According to MACE-MPA-0 (machine-learned potential), monoclinic Co4Ge4TaV3 in Pm has a polycrystalline shear modulus in the Voigt-Reuss-Hill approximation of 69.70 GPa, an isotropic Young's modulus in the Voigt–Reuss–Hill (VRH) scheme of 187.2 GPa, a VRH Poisson's ratio of 0.343, a longitudinal wave velocity of the polycrystalline aggregate of 5.709 km s⁻¹, a transverse wave speed cT in a polycrystalline solid of 2.789 km s⁻¹ and an elastic Debye temperature θD of 393.9 K.

According to SOGGA, orthorhombic AlAu6Ga2Sr3Zn3 in F222 has a calculated bandgap energy of 0.00 eV.

At the PET-OMAD-S (machine-learned potential) level, tetragonal MgS2Sn in P4/nmm (remark: doubtful: it relaxed to a cell whose proportions differ from the given one's by over 8%; without LO-TO splitting) shows a top zone-centre optical mode of 368 1/cm.

At the GGA-PBEsol level, orthorhombic Ge5Pd2SiSr2 in Amm2 shows an electronic density of states near the Fermi level (within about 0.2 eV) of 0.348 states/eV per atom.

At the r²SCAN level, trigonal Ti2W7 in P-3m1 (+3.6% uniaxial strain along [1-100], other dimensions held) shows a mean NN distance of 2.692 Å, a shortest Ti nearest-neighbour distance of 2.730 Å and a maximum distance from Ti to its first-shell neighbors of 3.236 Å.

According to MACE-MPA-0 (machine-learned potential), tetragonal Co3Ni4W in I4/mmm has a lowest ω_opt(Γ) (< 0 if imaginary) of 113.1 1/cm.

According to HLE17, RbCuInF6 in P312 has a net magnetic moment μ of 0.11 μB/atom.

At the MACE-MPA-0 (machine-learned potential) level, LaPtAlO6 in P312 shows a cell volume per atom of 13.2 Å^3/atom.

At the GGA-PBEsol level, rhombohedral O6SiSnZn2 in R3 (on the lattice of Zn2SnGeO6) (remark: doubtful) shows a harmonic mean of the directional hole effective masses of 2.552 m_e.

According to PET-OMAD-S (machine-learned potential), Ta2V3W in R-3m has a polycrystalline shear modulus in the Voigt-Reuss-Hill approximation of 62.73 GPa, an isotropic Young's modulus in the Voigt–Reuss–Hill (VRH) scheme of 170.4 GPa, an elastic tensor component C11 of 273.5 GPa, an elastic tensor component C12 of 162.3 GPa, an elastic tensor component C13 of 158.5 GPa and an elastic tensor component C33 of 294.2 GPa.

According to SG4, Zr3NiO in Cmcm (+2.25% biaxial strain in the (010) plane) has a calculated bandgap energy of 0.00 eV.

At the PBEsol+DMFT level, hexagonal Pd6TaZn in P-6m2 shows a maximum long-time d-shell magnetic moment in the paramagnetic phase of 0.012 Bohr magnetons, a maximum instantaneous local moment of a d shell of 0.700 Bohr magnetons and a quasiparticle mass enhancement factor m*/mb of 1.016.